Calculated properties

r²SCAN run on GaAl3O6 (space group R-3), R-3 order with 12% unlike pairs (remark: doubtful: it includes the strain energy of another functional's geometry) finished: energy relative to the ordered R3 structure = 1.251 meV/atom
GGA-PBE run on CoTi (space group Pm-3m), fixed CoFe cell (remark: without LO-TO splitting) finished: ω_max(Γ) = 288 cm⁻¹
GGA-PBEsol run on rhombohedral CuScO2 (remark: without LO-TO splitting) finished: ω_max(Γ) = 693 cm⁻¹
WC run on wurtzite CdSe (space group P6_3mc) finished: calculated E_g (direct) = 0.405 eV [observed: band gap 1.7 eV (bulk)]
HSE run on Au3Bi2PS6 (space group P-3m1) finished: calculated energy band gap = 0.00 eV
GGA-PBEsol run on paraelectric hexagonal YMnO3 finished: heat of formation = -2.72 eV per atom
DFT-LDA run on simple cubic BaBiO3 finished: electronic density of states near the Fermi level (within about 0.2 eV) = 0.162 states/eV per atom
DFT-LDA run on Hf4SnO10 (space group C2/m) (remark: doubtful) finished: hole effective mass (harmonic mean over directions) = 0.868 mₑ
SevenNet-0 (machine-learned potential) run on LiInTi2O6 (space group R3) finished: bulk elastic modulus = 121 GPa
DFT-LDA run on Na3SbS3 (space group R3c), external pressure of 6 GPa finished: calculated E_g (direct) = 2.452 eV
DFT-LDA run on Zr2Se3S (space group Cm), +0.5% biaxial strain in the (100) plane finished: E(ε) − E(0) = 0.551 meV/atom, mean biaxial stress (tension positive) = 0.753 GPa
rev-vdW-DF2 run on WMoSe4 (space group P-6m2) finished: bulk elastic modulus = 50 GPa